| Crystal | Case | Functional | Remark | Result |
|---|---|---|---|---|
| amorphous In-Ga oxide (In:Ga = 1:5) | In atom (neighbours O at 2.14, 2.16, 2.18, 2.20 and 2.25 Å; nearest metal Ga at 2.96 Å; 2.13 Å from the defect) with the most spin in its sphere at an O vacancy (charge +1; the missing O was bonded to 1 In and 2 Ga; nearest metals Ga at 2.1 Å, In at 2.1 Å, Ga at 2.6 Å, Ga at 2.9 Å and Ga at 3.4 Å) | HSE06 on r2SCAN geometries | a learned potential made the glass; it may ionize in a larger cell; this form is never the stable one in HSE06 | net s spin on the atom (in its PAW sphere) 0.111 electrons; net p spin on the atom (in its PAW sphere) 0.040 electrons; net d spin on the atom (in its PAW sphere) 0.006 electrons |
| a-InGaZnO (In:Ga:Zn = 3:2:1) | In atom (neighbours O at 2.05, 2.06, 2.07 and 2.08 Å; nearest metal Ga at 3.31 Å; 4.29 Å from the defect) at an O vacancy (charge +1; the missing O was bonded to 3 In; nearest metals In at 2.1 Å, In at 2.4 Å, In at 3.2 Å, In at 3.3 Å and Ga at 3.5 Å) | r2SCAN | a learned potential made the glass; it may ionize in a larger cell; this form is never the stable one in HSE06 | net s spin on the atom (in its PAW sphere) 0.011 electrons; net p spin on the atom (in its PAW sphere) 0.002 electrons; net d spin on the atom (in its PAW sphere) 0.000 electrons |
| amorphous In-Ga-Zn oxide (In:Ga:Zn = 5:1:6) | Zn atom (neighbours O at 1.92, 1.98 and 1.99 Å; H at 1.71 Å; nearest metal Zn at 3.01 Å; 1.71 Å from the defect) at an O vacancy holding two H (charge +1; as two H on metals; the missing O was bonded to 4 Zn; nearest metals Zn at 1.8 Å, Zn at 1.9 Å, Zn at 1.9 Å, Zn at 2.1 Å and Ga at 3.5 Å) | r2SCAN | a learned potential made the glass; the structure isn't a minimum in HSE06; this form is never the stable one in HSE06 | net s spin on the atom (in its PAW sphere) 0.004 electrons; net p spin on the atom (in its PAW sphere) 0.013 electrons; net d spin on the atom (in its PAW sphere) 0.021 electrons |
| amorphous InGaZnO4 | Ga atom (neighbours O at 1.79, 1.85 and 1.90 Å; nearest metal Ga at 3.00 Å; 1.89 Å from the defect) with the most spin in its sphere at an O vacancy (charge +1; the missing O was bonded to 1 In, 1 Ga and 2 Zn; nearest metals Ga at 1.9 Å, Zn at 2.2 Å, Zn at 2.3 Å, In at 2.4 Å and Zn at 3.3 Å) | LAK on r2SCAN geometries | a learned potential made the glass; it may ionize in a larger cell; this form is never the stable one in HSE06 | net s spin on the atom (in its PAW sphere) 0.088 electrons; net p spin on the atom (in its PAW sphere) 0.099 electrons; net d spin on the atom (in its PAW sphere) 0.007 electrons |
| amorphous form of Ga2O3 | O atom (neighbours Ga at 1.86 Å (which has 5 O), Ga at 1.89 Å (3 O), Ga at 1.93 Å (5 O); 3.71 Å from the defect) at an O vacancy holding two H (charge +1; as one H on metal and a hydroxyl; the missing O was bonded to 3 Ga; nearest metals Ga at 2.0 Å, Ga at 2.2 Å, Ga at 2.6 Å, Ga at 2.7 Å and Ga at 2.9 Å) | LAK on r2SCAN geometries | a learned potential made the glass; this form is never the stable one in HSE06 | net s spin on the atom (in its PAW sphere) 0.008 electrons; net p spin on the atom (in its PAW sphere) 0.052 electrons |
| a-GaZnO (Ga:Zn = 1:1) | Zn atom (neighbours O at 1.87, 1.94, 2.04 and 2.28 Å; nearest metal Zn at 2.84 Å; 3.22 Å from the defect) at an O vacancy (charge +1; the missing O was bonded to 1 Ga and 2 Zn; nearest metals Ga at 1.5 Å, Zn at 2.1 Å, Zn at 2.2 Å, Ga at 2.9 Å and Ga at 3.2 Å) | HSE06 on r2SCAN geometries | a learned potential made the glass; this form is never the stable one in HSE06 | net s spin on the atom (in its PAW sphere) 0.003 electrons; net p spin on the atom (in its PAW sphere) 0.002 electrons; net d spin on the atom (in its PAW sphere) 0.001 electrons |
| amorphous In-Zn oxide (In:Zn = 1:1) | In atom (neighbours O at 2.08, 2.15, 2.16, 2.20, 2.23 and 2.28 Å; nearest metal In at 3.18 Å; 4.67 Å from the defect) at an O vacancy (charge +1; the missing O was bonded to 1 In and 3 Zn; nearest metals In at 1.8 Å, Zn at 1.9 Å, Zn at 2.2 Å, Zn at 2.6 Å and Zn at 3.3 Å) | LAK on r2SCAN geometries | a learned potential made the glass; it may ionize in a larger cell; this form is never the stable one in HSE06 | net s spin on the atom (in its PAW sphere) 0.003 electrons; net p spin on the atom (in its PAW sphere) 0.003 electrons; net d spin on the atom (in its PAW sphere) 0.001 electrons |
| amorphous In-Ga oxide (In:Ga = 1:1) | In atom (neighbours O at 2.07, 2.10, 2.15, 2.21 and 2.21 Å; nearest metal Ga at 3.15 Å; 2.45 Å from the defect) at an O vacancy (charge +1; the missing O was bonded to 3 In and 1 Ga; nearest metals Ga at 2.1 Å, In at 2.1 Å, In at 2.3 Å, In at 2.5 Å and Ga at 3.3 Å) | r2SCAN | a learned potential made the glass; this form is never the stable one in HSE06 | net s spin on the atom (in its PAW sphere) 0.007 electrons; net p spin on the atom (in its PAW sphere) 0.001 electrons; net d spin on the atom (in its PAW sphere) 0.001 electrons |
| a-InGaZnO (In:Ga:Zn = 1:3:6) | O atom (neighbours Ga at 1.85 Å (which has 3 O), Ga at 1.85 Å (4 O), Zn at 2.05 Å (4 O); 2.96 Å from the defect) at an O vacancy (charge +1; the missing O was bonded to 2 Ga and 2 Zn; nearest metals Ga at 1.8 Å, Zn at 1.9 Å, Ga at 2.4 Å, Zn at 2.4 Å and Ga at 3.5 Å) | LAK on r2SCAN geometries | a learned potential made the glass; this form is never the stable one in HSE06 | net s spin on the atom (in its PAW sphere) 0.006 electrons; net p spin on the atom (in its PAW sphere) 0.061 electrons |
| a-InGaZnO (In:Ga:Zn = 10:1:1) | O atom (neighbours Ga at 1.86 Å (which has 3 O), Zn at 2.08 Å (4 O), In at 2.20 Å (5 O), In at 2.39 Å (6 O); 2.21 Å from the defect) at an O vacancy (charge +1; the missing O was bonded to 2 Ga and 1 Zn; nearest metals Ga at 1.8 Å, Ga at 1.9 Å, Zn at 2.1 Å, Ga at 3.2 Å and In at 3.5 Å) | r2SCAN | a learned potential made the glass; it may ionize in a larger cell; this form is never the stable one in HSE06 | net s spin on the atom (in its PAW sphere) 0.007 electrons; net p spin on the atom (in its PAW sphere) 0.039 electrons |
| a-InGaO (In:Ga = 3:1) | O atom (neighbours In at 2.07 Å (which has 5 O), In at 2.09 Å (6 O), In at 2.14 Å (5 O); 3.36 Å from the defect) at an O vacancy (charge +1; the missing O was bonded to 1 In and 2 Ga; nearest metals Ga at 1.7 Å, In at 2.1 Å, Ga at 2.1 Å, Ga at 3.2 Å and In at 3.2 Å) | r2SCAN | a learned potential made the glass; this form is never the stable one in HSE06 | net s spin on the atom (in its PAW sphere) 0.006 electrons; net p spin on the atom (in its PAW sphere) 0.055 electrons |
| a-InGaZnO (In:Ga:Zn = 1:3:2) | Zn atom (neighbours O at 1.92, 1.95 and 2.33 Å; H at 1.65 Å; nearest metal Zn at 2.90 Å; 1.65 Å from the defect) at an O vacancy holding one H (charge 0; as H on metal; the missing O was bonded to 1 In, 1 Ga and 1 Zn; nearest metals Zn at 1.8 Å, Ga at 1.8 Å, In at 2.5 Å, Ga at 3.1 Å and Zn at 3.2 Å) | r2SCAN | a learned potential made the glass; this form is never the stable one in HSE06 | net s spin on the atom (in its PAW sphere) -0.002 electrons; net p spin on the atom (in its PAW sphere) 0.012 electrons; net d spin on the atom (in its PAW sphere) 0.015 electrons |
| a-InGaZnO (In:Ga:Zn = 5:1:3) | Zn atom (neighbours O at 1.96, 1.96 and 2.01 Å; nearest metal Zn at 2.65 Å; 1.84 Å from the defect) with the most spin in its sphere at an O vacancy (charge +1; the missing O was bonded to 3 In and 1 Zn; nearest metals Zn at 1.8 Å, In at 2.1 Å, In at 2.2 Å, In at 2.8 Å and Zn at 3.0 Å) | r2SCAN | a learned potential made the glass; it may ionize in a larger cell; this form is never the stable one in HSE06 | net s spin on the atom (in its PAW sphere) 0.052 electrons; net p spin on the atom (in its PAW sphere) 0.040 electrons; net d spin on the atom (in its PAW sphere) 0.002 electrons |
| a-GaZnO (Ga:Zn = 5:1) | Ga atom (neighbours O at 1.81, 1.86, 1.87 and 1.89 Å; nearest metal Ga at 3.09 Å; 5.15 Å from the defect) at an O vacancy holding one H (charge 0; as H on metal; the missing O was bonded to 2 Ga and 1 Zn; nearest metals Ga at 1.6 Å, Ga at 1.8 Å, Zn at 2.2 Å, Ga at 2.9 Å and Ga at 3.1 Å) | HSE06 on r2SCAN geometries | a learned potential made the glass; it may ionize in a larger cell; this form is never the stable one in HSE06 | net s spin on the atom (in its PAW sphere) 0.007 electrons; net p spin on the atom (in its PAW sphere) 0.003 electrons; net d spin on the atom (in its PAW sphere) 0.001 electrons |
| a-GaZnO (Ga:Zn = 2:1) | Ga atom (neighbours O at 1.89, 1.89 and 1.91 Å; nearest metal Ga at 2.78 Å; 1.73 Å from the defect) with the most spin in its sphere at an O vacancy (charge +1; the missing O was bonded to 2 Ga and 1 Zn; nearest metals Zn at 1.6 Å, Ga at 1.7 Å, Ga at 2.7 Å, Ga at 3.2 Å and Ga at 3.5 Å) | HSE06 on r2SCAN geometries | a learned potential made the glass; this form is never the stable one in HSE06 | net s spin on the atom (in its PAW sphere) 0.126 electrons; net p spin on the atom (in its PAW sphere) 0.123 electrons; net d spin on the atom (in its PAW sphere) 0.006 electrons |
| a-InGaZnO (In:Ga:Zn = 1:1:4) | Ga atom (neighbours O at 1.84, 1.84 and 1.89 Å; nearest metal Zn at 2.91 Å; 1.83 Å from the defect) with the most spin in its sphere at an O vacancy (charge +1; the missing O was bonded to 2 Ga and 2 Zn; nearest metals Ga at 1.8 Å, Ga at 1.9 Å, Zn at 2.5 Å, Zn at 2.7 Å and Zn at 3.3 Å) | HSE06 on r2SCAN geometries | a learned potential made the glass; it may ionize in a larger cell; this form is never the stable one in HSE06 | net s spin on the atom (in its PAW sphere) 0.107 electrons; net p spin on the atom (in its PAW sphere) 0.090 electrons; net d spin on the atom (in its PAW sphere) 0.009 electrons |
| a-InGaZnO (In:Ga:Zn = 3:1:2) | In atom (neighbours O at 2.09, 2.09, 2.10 and 2.19 Å; nearest metal In at 2.98 Å; 2.17 Å from the defect) at an O vacancy (charge +1; the missing O was bonded to 3 In and 1 Ga; nearest metals In at 2.0 Å, In at 2.2 Å, In at 2.3 Å, Ga at 2.9 Å and Zn at 3.2 Å) | LAK on r2SCAN geometries | a learned potential made the glass; this form is never the stable one in HSE06 | net s spin on the atom (in its PAW sphere) 0.034 electrons; net p spin on the atom (in its PAW sphere) 0.046 electrons; net d spin on the atom (in its PAW sphere) 0.013 electrons |
| amorphous In-Ga-Zn oxide (In:Ga:Zn = 1:4:1) | In atom (neighbours O at 2.07, 2.12, 2.15, 2.16 and 2.26 Å; nearest metal Zn at 3.14 Å; 6.0 Å from the defect) at an O vacancy holding one H (charge 0; as H on metal; the missing O was bonded to 1 In, 2 Ga and 1 Zn; nearest metals Ga at 1.8 Å, Zn at 2.1 Å, In at 2.3 Å, Ga at 2.5 Å and Ga at 3.5 Å) | HSE06 on r2SCAN geometries | a learned potential made the glass; it may ionize in a larger cell; this form is never the stable one in HSE06 | net s spin on the atom (in its PAW sphere) 0.003 electrons; net p spin on the atom (in its PAW sphere) 0.000 electrons; net d spin on the atom (in its PAW sphere) 0.000 electrons |